Simulation summary

We ran PBEsol on NiFe3Co3 (Fmm2) and found that its V/N is 10.9 Å³ per atom. When LaAlWO6 (P312) is calculated with HSE06, the calculated bandgap energy is 4.66 eV. When Zr3SSe3Te2 (P3m1) is calculated with rMS-RPBEl, the near-Fermi-level density of states (DOS, window half-width ≈ 0.4 eV) is 0.228 states/eV per atom. We ran rev-vdW-DF2 on HfS2Cl2 (C2/m) and found that its calculated bandgap energy is 1.53 eV. We ran PET-OMat-S (machine-learned potential) on LaTl5S4 (C2/m) (remark: without LO-TO splitting) and found that its top zone-centre optical mode is 243 cm^-1. When a cobalt-for-rhodium substitution in Mg3Rh3In (R-3m) (8.33% Co) is calculated with r2SCAN, the near-Fermi-level density of states (DOS, window half-width ≈ 0.4 eV) is 0.371 states/eV per atom. We ran PBEsol on In6ReO12 (R-3) and found that its near-Fermi-level density of states (DOS, window half-width ≈ 0.4 eV) is 0.248 states/eV per atom, its DOS spin polarization near E_F is 46.64 % and its maximum local spin moment is 0.462 μB. We ran HISS on an oxygen-for-phosphorus substitution (next to 4 Cu and 3 Zr) in Zr2Cu2P3 (P-1) (1 in 12) and found that its near-Fermi-level density of states (DOS, window half-width ≈ 0.4 eV) is 0.253 states/eV per atom. We ran PBEsol on Ta3V(110) (Fm-3m) (9.1 Å film) and found that its WF is 4.86 eV. When C substituting for O in NbO (Pm-3m) (1 in 12) is calculated with PBEsol, the energy of substitution is 4.37 eV. When CrB-type niobium monoboride (Cmcm) is calculated with optB88-vdW (remark: doubtful: it includes the strain energy of another functional's geometry), the enthalpy of formation is -0.72 eV/atom. We ran r2SCAN on Sr3Zn3SiGe2 (R32) and found that its enthalpy of formation is -0.57 eV/atom.